DFT results

With DFT (PBEsol), we obtain for the (110) surface of β-Y2Si2O7 (space group C2/m) (16.1 Å film) a mean distance to the closest neighbouring atom of 1.742 Å, a slab thickness d between the centres of the outermost atoms of 15.03 Å and a shortest interatomic distance of 1.622 Å.
With DFT (PBE), we obtain for the hexagonal VNbN2(11-20) surface (space group P-6m2) (5.7 Å film) a mean distance to the closest neighbouring atom of 2.004 Å, a slab thickness d between the centres of the outermost atoms of 4.286 Å and a shortest interatomic distance of 1.909 Å.